We ran HSEsol on orthorhombic Mg6SiSn2 (space group Immm) (remark: doubtful: the step to a band edge, which was taken from another method's bands, may not hold here) and found that its calculated Eg is 0.40 eV.
When Al2O3 (phase not stated) is measured, the mean surface energy is 0.905 J/m² (polycrystal). When the (110) surface of theta-Al2O3 (space group C2/m) (5.7 Å film) is calculated with LDA (remark: doubtful: it includes the strain energy of another functional's geometry), the surface energy σ is 1.81 J/m².
When orthorhombic ordered Ta0.75Nb0.25S2 (space group Pmm2) is calculated with PBE+D3(BJ), the cell parameter a is 3.299 Å, the b is 11.69 Å and the lattice parameter c is 5.723 Å.
We ran LDA on a (111) film of Mg3Lu (about 10 Å thick, with Li for the outermost Lu) and found that its ⟨dNN⟩ is 3.053 Å, its height difference Δz between the highest and lowest atoms is 7.675 Å and its separation between a replacement atom and the closest atom in the rest of the thin film is 2.970 Å.
When the (111) surface plane of cubic Pt3Hg (space group Pm-3m) (film thickness 6.9 Å) is calculated with optB88-vdW, the vacuum work function is 5.42 eV.
We ran LDA on a neutral Te-site vacancy in hexagonal MoSeTe (space group P-6m2) (24-site supercell, all Δμ = 0 relative to the elemental phases) (remark: doubtful: it includes the strain energy of another functional's geometry) and found that its formation enthalpy is 2.53 eV.
We ran HSE06+D3(BJ) on In5GaAs2P4 (space group P1) (remark: doubtful: it includes the strain energy of another functional's geometry) and found that its alloy formation enthalpy from the Cmc21 parent compounds Ga3AsP2 and In3AsP2 is 6.391 meV atom⁻¹.
We ran PBEsol on the (100) surface of Si3C2Ge (space group Imm2) (6.4 Å film) and found that its EA is 4.80 eV.
We ran PET-MAD-S 1.6 (machine-learned potential) on a neutral Hf-site vacancy (14-fold site) in orthorhombic Hf3ZnN (space group Cmcm) (30-site supercell, all Δμ = 0 relative to the elemental phases) and found that its formation enthalpy is 3.18 eV.
We ran PBEsol on a neutral S-on-C antisite in rhombohedral B2CS (space group R3m) (28-site supercell, all Δμ = 0 relative to the elemental phases) and found that its formation enthalpy is 1.31 eV.
We ran PET-MAD-S 1.6 (machine-learned potential) on rhombohedral V3Bi2 (space group R-3m) and found that its formation energy is 0.12 eV atom⁻¹.
We ran PW91 on the (110) surface plane of C49 hafnium disilicide (space group Cmcm) (film thickness 3.6 Å) (remark: doubtful: it includes the strain energy of another functional's geometry) and found that its surface energy σ is 1.97 J/m².